Simulation summary

| Crystal | Symmetry | Case | Functional | Remark | Result |
|---|---|---|---|---|---|
| α-quartz silica | P3_221, trigonal | pair made of an Al dopant on a Si site and interstitial Li, charge -1, spin 1/2, about C1 symmetry, nucleus: O with 2 Si at 1.66 to 1.73 Å and 1 Li at 1.83 Å, 1.73 Å from the atom with the most spin | r2SCAN on HSE06 geometries | this charge is never the stable one | site spin magnetisation (Voronoi-cell integration) 0.177 electrons |
| 4H-silicon carbide | - | pair made of antisite Si on the C sublattice and a vanadium dopant on a Si site, 4H polytype, charge +2, spin 1/2, on the hexagonal site of C and the hexagonal site of Si, about Cs symmetry, nucleus: Si with 4 C at 1.82 to 1.95 Å and 1 V at 2.42 Å, 2.42 Å from the atom with the most spin, mean of 2 alike | DD-PBE0 on HSE06 geometries | - | site spin magnetisation (Voronoi-cell integration) 0.010 electrons |
| rutile titanium dioxide | P4_2/mnm, tetragonal | Mo dopant on a Ti site, charge -1, spin 3/2, about D2h symmetry, nucleus: O with 3 Ti at 1.93 to 2.02 Å, 3.48 Å from the atom with the most spin, mean of 4 alike | r2SCAN on HSE06 geometries | - | site spin magnetisation (Voronoi-cell integration) 0.000 electrons |
| α-alumina | R-3c, rhombohedral | Re dopant on an Al site, charge +1, spin 3/2, about C3 symmetry, nucleus: Re with 6 O at 1.98 to 2.02 Å, part of the defect and with the most spin | HSE06 hybrid DFT | - | site spin magnetisation (Voronoi-cell integration) 2.267 electrons; atomic s spin population ρ_s (PAW sphere) 0.023 electrons; spin-up minus spin-down p occupation in the atom's PAW sphere 0.027 electrons; N_d↑ − N_d↓ in the atom's PAW sphere 2.336 electrons |
| monoclinic hafnium oxide | P2_1/c, monoclinic | pair made of a Nb dopant on a Hf site and a Sr dopant on a Hf site, charge 0, spin 1/2, about C1 symmetry, nucleus: Nb with 7 O at 1.83 to 2.27 Å, part of the defect, 3.87 Å from the atom with the most spin | HSE06 hybrid DFT | this charge is never the stable one | site spin magnetisation (Voronoi-cell integration) 0.000 electrons |
| carbon | Fd-3m, cubic | pair made of a substitutional Mg impurity and a substitutional O impurity, charge +2, spin 1, about C3v symmetry, nucleus: C with 4 C at 1.49 to 1.55 Å, 1.49 Å from the atom with the most spin, mean of 6 alike | r2SCAN on HSE06 geometries | - | site spin magnetisation (Voronoi-cell integration) 0.011 electrons |
| monoclinic zirconia | P2_1/c, monoclinic | pair made of a Ca dopant on a Zr site and an O vacancy, charge -1, spin 1/2, on the O site with 3 Zr at a mean 2.09 Å, about C1 symmetry, nucleus: Zr with 7 O at 2.06 to 2.27 Å, 3.4 Å from the atom with the most spin | DD-PBE0 on HSE06 geometries | - | site spin magnetisation (Voronoi-cell integration) 0.007 electrons |
| wurtzite GaN | P63mc | Cd on Ga's site next to Si on Ga's site, charge +1, spin 1/2, about C1 symmetry, nucleus: Si with 4 N at 1.74 to 1.80 Å, part of the defect, 3.92 Å from the atom with the most spin | r2SCAN on HSE06 geometries | - | site spin magnetisation (Voronoi-cell integration) 0.000 electrons |
| ZB gallium arsenide | - | pair made of an O dopant on an As site and a S dopant on an As site, charge +1, spin 1/2, about Cs symmetry, nucleus: Ga with 4 As at 2.45 Å, 4.08 Å from the atom with the most spin, mean of 2 alike | HSE06 hybrid DFT | this charge is never the stable one | site spin magnetisation (Voronoi-cell integration) 0.025 electrons; atomic s spin population ρ_s (PAW sphere) 0.005 electrons; spin-up minus spin-down p occupation in the atom's PAW sphere 0.012 electrons; N_d↑ − N_d↓ in the atom's PAW sphere 0.004 electrons |
| diamond cubic Si | Fd-3m | Sn on Si's site next to interstitial Cu, charge 0, spin 1/2, about C2v symmetry, nucleus: Si with 4 Si at 2.35 to 2.36 Å, 4.8 Å from the atom with the most spin, mean of 2 alike | r2SCAN on HSE06 geometries | probably depends on the cell's size | site spin magnetisation (Voronoi-cell integration) 0.032 electrons |
| antiferrodistortive strontium titanate | - | Os dopant on a Ti site, charge -1, spin 1/2, about C4h symmetry, nucleus: Ti with 6 O at 1.90 to 1.99 Å, 3.89 Å from the atom with the most spin, mean of 4 alike | r2SCAN on HSE06 geometries | some of the distortion may be the host's own | site spin magnetisation (Voronoi-cell integration) 0.007 electrons |
| α-quartz GeO2 | P3121 | F on O's site next to F on O's site, charge +1, spin 1/2, about C1 symmetry, nucleus: F with 1 Ge at 1.72 Å, part of the defect, 3.2 Å from the atom with the most spin | PBEsol on HSE06 geometries | this charge is never the stable one | site spin magnetisation (Voronoi-cell integration) 0.001 electrons |
| sinoite (disilicon dinitride oxide) | - | pair made of an Al dopant on a Si site and an Al dopant on a Si site, charge 0, spin 1, about C1 symmetry, nucleus: Si with 1 O at 1.61 Å and 3 N at 1.70 to 1.76 Å, 4.35 Å from the atom with the most spin | HSE06 hybrid DFT | - | site spin magnetisation (Voronoi-cell integration) -0.004 electrons; atomic s spin population ρ_s (PAW sphere) -0.003 electrons; spin-up minus spin-down p occupation in the atom's PAW sphere -0.008 electrons; N_d↑ − N_d↓ in the atom's PAW sphere 0.001 electrons |
| ordered Hf0.5Zr0.5O2 | Pc, monoclinic | pair made of a W dopant on a Hf site and an O vacancy, polar orthorhombic phase, Hf and Zr in alternate (001) planes, charge +3, spin 1/2, on the O site with 2 Hf and 2 Zr at a mean 2.19 Å, about C1 symmetry, nucleus: Hf with 7 O at 1.98 to 2.83 Å, 3.96 Å from the atom with the most spin | PBEsol on HSE06 geometries | - | site spin magnetisation (Voronoi-cell integration) 0.007 electrons |
| zirconium silicate | I4_1/amd, tetragonal | pair made of an Y dopant on a Zr site and an O vacancy, charge 0, spin 1/2, about Cs symmetry, nucleus: Si with 3 O at 1.61 to 1.62 Å, with the most spin | HSE06 hybrid DFT | this charge is never the stable one | site spin magnetisation (Voronoi-cell integration) 0.549 electrons; atomic s spin population ρ_s (PAW sphere) 0.060 electrons; spin-up minus spin-down p occupation in the atom's PAW sphere 0.118 electrons; N_d↑ − N_d↓ in the atom's PAW sphere 0.026 electrons |
| hafnon (hafnium silicate) | - | pair made of a F dopant on an O site and an Y dopant on a Hf site, charge +1, spin 1/2, about Cs symmetry, nucleus: O with 1 Si at 1.61 Å, 1 Y at 2.20 Å and 1 Hf at 2.23 Å, 2.98 Å from the atom with the most spin, mean of 2 alike | r2SCAN on HSE06 geometries | - | site spin magnetisation (Voronoi-cell integration) 0.037 electrons |
| zinc-blende Si0.5Ge0.5 | - | Zn dopant on a Si site, an ordered alloy, charge -1, spin 1/2, about Cs symmetry, nucleus: Si with 4 Ge at 2.40 to 2.41 Å, 6.08 Å from the atom with the most spin | DD-PBE0 on HSE06 geometries | probably depends on the cell's size | site spin magnetisation (Voronoi-cell integration) 0.022 electrons |
| rutile SnO2 | P42/mnm | Hg on Sn's site, charge -1, spin 1/2, about C2h symmetry, nucleus: Sn with 6 O at 1.97 to 2.08 Å, 3.22 Å from the atom with the most spin, mean of 2 alike | HSE06 hybrid DFT | - | site spin magnetisation (Voronoi-cell integration) -0.001 electrons; atomic s spin population ρ_s (PAW sphere) -0.002 electrons; spin-up minus spin-down p occupation in the atom's PAW sphere -0.001 electrons; N_d↑ − N_d↓ in the atom's PAW sphere 0.001 electrons |
| zinc-blende gallium phosphide | - | pair made of a Te dopant on a P site and a Ga vacancy, charge +1, spin 3/2, about C3v symmetry, nucleus: P with 3 Ga at 2.35 to 2.37 Å, with the most spin, mean of 3 alike | r2SCAN on HSE06 geometries | the ground state is unsure | site spin magnetisation (Voronoi-cell integration) 0.613 electrons |
| A-type lanthanum oxide | - | pair made of a Hf dopant on a La site and a Hf dopant on a La site, charge -1, spin 1/2, about C1 symmetry, nucleus: La with 7 O at 2.31 to 2.79 Å, 3.84 Å from the atom with the most spin | DD-PBE0 on HSE06 geometries | this charge is never the stable one; the cell is far too small for this state | site spin magnetisation (Voronoi-cell integration) 0.005 electrons |
| wurtzite ZnO | P63mc | Cu on Zn's site next to In on Zn's site, charge +1, spin 1/2, about C1 symmetry, nucleus: Cu with 4 O at 1.91 to 2.14 Å, part of the defect and with the most spin | DD-PBE0 on HSE06 geometries | - | site spin magnetisation (Voronoi-cell integration) 0.780 electrons |
| bixbyite yttrium oxide | - | Al dopant on an Y site, charge -1, spin 1/2, on the Y site with 6 O at a mean 2.28 Å, about C1 symmetry, nucleus: Y with 6 O at 2.22 to 2.47 Å, with the most spin | PBEsol on HSE06 geometries | - | site spin magnetisation (Voronoi-cell integration) 0.188 electrons |
| zinc-blende InP | F-43m | In on P's site, charge -1, spin 1/2, about Cs symmetry, nucleus: P with 4 In at 2.54 to 2.57 Å, 4.32 Å from the atom with the most spin | DD-PBE0 on HSE06 geometries | - | site spin magnetisation (Voronoi-cell integration) 0.039 electrons |